Calculated properties

When MgCd3S4 [P3m1, No. 156] (uniaxial [0001] strain of +1.5%) is calculated with PBEsol, the static dielectric constant is 8.8. When Na2HgSiS2Se2 [C2, No. 5] is calculated with PBEsol, the static dielectric constant is 15.2. When unstrained GeO2 (phase not stated) is measured, the static permittivity is 7.44 (in the basal plane, 298 K, infrared). When alpha-PbO2-type germania ([010], [100] shear strain component = +3%) is calculated with r²SCAN, the static dielectric constant is 13.2. When BaGa2O4 [P21] is calculated with PBEsol, the static dielectric constant is 11.4. When KBaSF [P4/nmm] is calculated with r2SCAN+D4, the static dielectric constant is 12.8. We ran PBEsol on SrNb2S6 [C2/m, No. 12] (remark: doubtful) and found that its static dielectric constant is 25.7. We ran r²SCAN on Ba3Ti2O7 [Fmm2, No. 42] (uniaxial strain ∥ [010]: -2.25%, transverse dimensions constant) and found that its static dielectric constant is 35.1. When CsIrTe2 [R-3m] (+0.75% uniaxial strain along [0001]) is calculated with r²SCAN, the static dielectric constant is 13.3. When Na3GaP2O8 [C2/m, No. 12] is calculated with PBEsol, the static dielectric constant is 11.7. We ran PBEsol on MgZn3Se4 [P-43m] and found that its static dielectric constant is 9.5. We ran PBEsol on Zn6Se5O [P31m, No. 157] (remark: doubtful) and found that its static dielectric constant is 11.2. When SrPtO3 [Cmcm] is calculated with PBEsol (remark: doubtful), the static dielectric constant is 12.7. We ran PBEsol on Sr2Ag2S2Se [C2/m] (remark: doubtful) and found that its static dielectric constant is 13.6. When NaKS [F-43m] is calculated with PBEsol, the static dielectric constant is 7.2. When SnTaSbO6 [C2] is calculated with PBEsol (remark: doubtful), the static dielectric constant is 23.5. When Sr2LuPO6 [Fm-3m, No. 225] is calculated with r²SCAN, the static dielectric constant is 19.0. We ran r²SCAN on LaY3O6 [Cm, No. 8] and found that its static dielectric constant is 21.9. When Ga4Te3Se3 [P1, No. 1] (at 6 GPa) is calculated with r²SCAN, the static dielectric constant is 12.2. Experimentally, unstrained C (diamond, Fd-3m) has a static permittivity of 5.68. When C (carbon) [Fd-3m, No. 227] (uniaxial [111] strain of -2.4%) is calculated with LDA, the static dielectric constant is 5.7. We ran PBEsol on SiGeO4 [Cc, No. 9] (+1.6% equibiaxial strain in (001), other strain components zero) and found that its static dielectric constant is 4.6. When AgInGeSe4 [I-4, No. 82] is calculated with PBEsol (remark: doubtful), the static dielectric constant is 13.2. When ScInGaAl3P6 [P3, No. 143] is calculated with PBEsol, the static dielectric constant is 12.2. We ran r²SCAN on Al2Se5 [I4/m] and found that its static dielectric constant is 22.9. When Ga2AlN3 [I-4m2, No. 119] (-1.5% equibiaxial strain in (110)) is calculated with PBEsol, the static dielectric constant is 9.6. When SrCa5Te6 [C2/m, No. 12] is calculated with PBEsol, the static dielectric constant is 12.4. When RbScPH [P63mc, No. 186] is calculated with PBEsol, the static dielectric constant is 8.9. We ran PBEsol on RbCdYF6 [P312, No. 149] and found that its static dielectric constant is 6.0. When Na2SnGeCl6 [R3, No. 146] (uniaxial [1-100] strain of -1.5%) is calculated with PBEsol, the static dielectric constant is 11.2. We ran PBEsol on Cs2KLa3Te6 [C2/m, No. 12] (constrained to the Cs2KAc3Te6 lattice) and found that its static dielectric constant is 14.7. We ran r²SCAN on MgGaAlSe2Te2 [P1, No. 1] and found that its static dielectric constant is 8.9. When In4SnO8 [C2/m, No. 12] (uniaxial strain ∥ [001]: -2.4%, transverse dimensions constant) is calculated with PBEsol, the static dielectric constant is 11.3. We ran PBEsol on Li6SbAs [P4/mmm, No. 123] (superlattice, 1/1 stacking) (remark: doubtful) and found that its static dielectric constant is 24.6.